Formula, Space group, System, Functional, Remark, Result
γ-TiCu, -, -, HSE06 hybrid DFT, not checked against measurements, "(ρ₀λ)_a, constant mean free path 10.4 ×10⁻¹⁶ Ω m²; c-axis ρ₀λ figure of merit in the constant-mean-free-path approximation 21.3 ×10⁻¹⁶ Ω m²; directionally averaged resistivity–mean free path product, constant-λ approximation 12.5 ×10⁻¹⁶ Ω m²"
Zr3AlN, Cmcm, "r2SCAN structure, axes a < c < b", r2SCAN meta-GGA, -, "(ρ₀λ)_a, constant mean free path 8.42 ×10⁻¹⁶ Ω m²; resistivity–mean free path product for transport along b, constant-λ approximation 54.6 ×10⁻¹⁶ Ω m²; c-axis ρ₀λ figure of merit in the constant-mean-free-path approximation 19.1 ×10⁻¹⁶ Ω m²; ρ×λ figure of merit (constant mean free path, from the isotropic average of the conductivity tensor) 15.8 ×10⁻¹⁶ Ω m²"
CaCu2Ge2, "I4/mmm, #139", -, r2SCAN meta-GGA, not checked against measurements, "(ρ₀λ)_a, constant mean free path 14.7 ×10⁻¹⁶ Ω m²; c-axis ρ₀λ figure of merit in the constant-mean-free-path approximation 9.64 ×10⁻¹⁶ Ω m²; directionally averaged resistivity–mean free path product, constant-λ approximation 12.5 ×10⁻¹⁶ Ω m²"
CsC8, "P6/mmm, #191", r2SCAN structure, DFT (PBEsol), -, "(ρ₀λ)_a, constant mean free path 15.3 ×10⁻¹⁶ Ω m²; c-axis ρ₀λ figure of merit in the constant-mean-free-path approximation 195 ×10⁻¹⁶ Ω m²; ρ×λ figure of merit (constant mean free path, from the isotropic average of the conductivity tensor) 22.1 ×10⁻¹⁶ Ω m²"
Sc3PbC, Pm-3m, r2SCAN structure, HSE06 hybrid DFT, -, ρ₀λ figure of merit in the constant-mean-free-path approximation 20.0 ×10⁻¹⁶ Ω m²
CaNi4B, "P6/mmm, #191", r2SCAN structure, LAK, -, "(ρ₀λ)_a, constant mean free path 16.2 ×10⁻¹⁶ Ω m²; c-axis ρ₀λ figure of merit in the constant-mean-free-path approximation 15.0 ×10⁻¹⁶ Ω m²; ρ×λ figure of merit (constant mean free path, from the isotropic average of the conductivity tensor) 15.8 ×10⁻¹⁶ Ω m²"
CaGa2, "P63/mmc, #194", r2SCAN structure, r2SCAN meta-GGA, -, "(ρ₀λ)_a, constant mean free path 69.6 ×10⁻¹⁶ Ω m²; c-axis ρ₀λ figure of merit in the constant-mean-free-path approximation 137 ×10⁻¹⁶ Ω m²; ρ×λ figure of merit (constant mean free path, from the isotropic average of the conductivity tensor) 83.3 ×10⁻¹⁶ Ω m²"
Al2CuMg, Cmcm, "r2SCAN structure, axes a < c < b", LAK, -, "(ρ₀λ)_a, constant mean free path 11.2 ×10⁻¹⁶ Ω m²; resistivity–mean free path product for transport along b, constant-λ approximation 16.3 ×10⁻¹⁶ Ω m²; c-axis ρ₀λ figure of merit in the constant-mean-free-path approximation 10.4 ×10⁻¹⁶ Ω m²; ρ×λ figure of merit (constant mean free path, from the isotropic average of the conductivity tensor) 12.2 ×10⁻¹⁶ Ω m²"
Li2AuGe, F-43m, r2SCAN structure, r2SCAN with spin–orbit coupling, -, ρ₀λ figure of merit in the constant-mean-free-path approximation 11.3 ×10⁻¹⁶ Ω m²
LuPtIn, P-62m, r2SCAN structure, r2SCAN with spin–orbit coupling, -, "(ρ₀λ)_a, constant mean free path 26.0 ×10⁻¹⁶ Ω m²; c-axis ρ₀λ figure of merit in the constant-mean-free-path approximation 10.5 ×10⁻¹⁶ Ω m²; ρ×λ figure of merit (constant mean free path, from the isotropic average of the conductivity tensor) 17.4 ×10⁻¹⁶ Ω m²"
Pd2Sb, "Cmc21, #36", "r2SCAN structure, axes a < c < b", LAK, -, "(ρ₀λ)_a, constant mean free path 25.6 ×10⁻¹⁶ Ω m²; resistivity–mean free path product for transport along b, constant-λ approximation 28.6 ×10⁻¹⁶ Ω m²; c-axis ρ₀λ figure of merit in the constant-mean-free-path approximation 30.8 ×10⁻¹⁶ Ω m²; ρ×λ figure of merit (constant mean free path, from the isotropic average of the conductivity tensor) 28.2 ×10⁻¹⁶ Ω m²"
TaNi2, "I4/mmm, #139", r2SCAN structure, HSE06 hybrid DFT, the lattice has imaginary phonons at 295 K in one or more functionals, "(ρ₀λ)_a, constant mean free path 12.7 ×10⁻¹⁶ Ω m²; c-axis ρ₀λ figure of merit in the constant-mean-free-path approximation 16.6 ×10⁻¹⁶ Ω m²; ρ×λ figure of merit (constant mean free path, from the isotropic average of the conductivity tensor) 13.8 ×10⁻¹⁶ Ω m²"
Ca3Ni4Ga4, "I-43m, #217", r2SCAN structure, HSE06 hybrid DFT, -, ρ₀λ figure of merit in the constant-mean-free-path approximation 22.9 ×10⁻¹⁶ Ω m²
RbGa7, "R-3m, #166", r2SCAN structure, LAK, -, "(ρ₀λ)_a, constant mean free path 38.9 ×10⁻¹⁶ Ω m²; c-axis ρ₀λ figure of merit in the constant-mean-free-path approximation 311 ×10⁻¹⁶ Ω m²; ρ×λ figure of merit (constant mean free path, from the isotropic average of the conductivity tensor) 54.9 ×10⁻¹⁶ Ω m²"
Y3Ni4B4C3, "I4/mmm, #139", r2SCAN structure, HSE06 hybrid DFT, -, "(ρ₀λ)_a, constant mean free path 16.9 ×10⁻¹⁶ Ω m²; c-axis ρ₀λ figure of merit in the constant-mean-free-path approximation 40.1 ×10⁻¹⁶ Ω m²; ρ×λ figure of merit (constant mean free path, from the isotropic average of the conductivity tensor) 20.9 ×10⁻¹⁶ Ω m²"
Nb3Al2C, "P4132, #213", r2SCAN structure, HSE06 hybrid DFT, -, ρ₀λ figure of merit in the constant-mean-free-path approximation 35.8 ×10⁻¹⁶ Ω m²